Calculated properties

PBE predicts that ScInGa₂O₆ [R3, #146] has a calculated VBM–CBM gap of 2.62 eV.

r²SCAN+rVV10 gives YSnPI₂ [P6̄m2, #187] (under 6 GPa pressure) a calculated VBM–CBM gap of 0.00 eV.

PBE0@PBE gives GaAlN₂ [P3m1, #156] a calculated VBM–CBM gap of 4.55 eV.

vdW-DF-cx predicts that Hf5SnN6 [C2/m] (+1.2% biaxial strain in the (010) plane) has a calculated VBM–CBM gap of 0.00 eV.

PBE+D3 predicts that InAlBi₂ [Amm2, #38] has a calculated VBM–CBM gap of 0.00 eV.

HSE06 predicts that ScGaAl2N4 [P3m1] has a calculated VBM–CBM gap of 4.13 eV.

optB88-vdW gives BiSbO2Te2 [Cmmm] (at 1.5 GPa) a calculated VBM–CBM gap of 0.00 eV.

HSE06 gives a sheet of GeSSe (remark: doubtful: the step to a band edge, which was taken from another method's bands, may not hold here) a calculated VBM–CBM gap of 0.67 eV.